crystal, space group, theory, remark, elastic Debye temperature [K]
Li4MgCdCo2N4, Pm, r2SCAN, not the ground state, 576.5
orthorhombic Rb2CdPb, Cmcm, PET-OMat-S (machine-learned potential), -, 105.2
monoclinic BeGaSiN3, Cc, SevenNet-l3i5 (machine-learned potential), -, 860.2
monoclinic Mg3Al2SiO8, Cm, MACE-MPA-0+D3(BJ) (machine-learned potential), -, 655.2
trigonal Ba3NbSn2O9, P-3m1, SevenNet-0 (machine-learned potential), -, 436.3
tetragonal Co2NbGe2, I4/mmm, PBEsol, -, 420.0
monoclinic Hf6C5O, C2/m, PBEsol, -, 547.4
orthorhombic Ru3Co5, Pmm2, MACE-MPA-0 (machine-learned potential), -, 477.3
orthorhombic RhPt2B, Pmmn, PBEsol, -, 262.1
SnHgMg2S3Te, Imm2, PET-OMat-S (machine-learned potential), -, 161.1
orthorhombic B3AlNAs3, Amm2, PBEsol, -, 646.6
monoclinic ordered Li3AcAs0.5P1.5, Cm, HSE06, -, 364.1
monoclinic Na2LaSbTe2S2, P2/m, PET-OMAD-S (machine-learned potential), -, 201.1
monoclinic AuCu2NiSn2, C2/m, PBEsol, -, 267.9
orthorhombic Zr4RuRh3, Amm2, PET-OMAD-S (machine-learned potential), -, 312.9
orthorhombic Ba2MgBi2, Ibam, PBEsol, -, 149.3